ringwoodite (magnesium orthosilicate), [111] axis strained uniaxially by -1.5%
functional: r2SCAN
strain-induced change in total energy: 2.403 meV atom⁻¹
σ (uniaxial, tension positive): -5.167 GPa

In3GaSe4 (R3m), -1.5% biaxial strain in the (0001) plane
functional: r2SCAN+D3(BJ)
strain-induced change in total energy: 3.773 meV atom⁻¹
average of the two in-plane principal stresses (tension taken as positive): -1.460 GPa

Tl2HSeBr (P21/m), +2.4% biaxial strain in the (001) plane, other dimensions held
functional: r2SCAN
strain-induced change in total energy: 3.050 meV atom⁻¹
average of the two in-plane principal stresses (tension taken as positive): 0.668 GPa

Fe3Si (Fm-3m), -3.6% uniaxial strain along [110], other dimensions held
functional: r2SCAN+rVV10
remark: doubtful
strain-induced change in total energy: 15.87 meV atom⁻¹

silicon carbide (Imm2), +1.5% isotropic strain within the (001) plane
functional: LDA
strain-induced change in total energy: 7.763 meV atom⁻¹
average of the two in-plane principal stresses (tension taken as positive): 7.278 GPa

Cs2K2ZnP2 (R-3m), +1.5% isotropic strain within the (11-20) plane
functional: PET-MAD-S 1.6 (machine-learned potential)
strain-induced change in total energy: 1.689 meV atom⁻¹
average of the two in-plane principal stresses (tension taken as positive): 0.447 GPa

GaAlB2Sb4 (Pmm2), (001)-plane biaxial strain: +3%, cell clamped out of plane
functional: PBEsol
strain-induced change in total energy: 18.85 meV atom⁻¹
average of the two in-plane principal stresses (tension taken as positive): 4.158 GPa

LaPdGe2Si (I4mm), (100)-plane biaxial strain: +2%, cell clamped out of plane
functional: OFR2
remark: doubtful
strain-induced change in total energy: 9.702 meV atom⁻¹